MgGeBi2 (R3m) by r2SCAN+rVV10 -> density 7.32 g/cm³, energy above competing phases 114 meV/atom, cohesive energy 2.76 eV/atom, states at Fermi level 0.15 per eV per atom